Calculated properties

| crystal | system | theory | result |
|---|---|---|---|
| aqueous species MoCl2(OH)4²⁻ | octahedral, spin multiplicity 3 | ωB97M-V/SMD//B3LYP-D4 with no outer waters | Mo–Cl Wiberg BO 0.50; Mo-OH bond order (Wiberg) 0.63 |
| aqueous [MoO3Cl]⁻ ion | tetrahedral coordination, spin singlet | ωB97M-V/SMD//B3LYP-D4 with no outer waters | Mo–Cl Wiberg BO 0.66; WBI(Mo–O_oxo) 1.54 |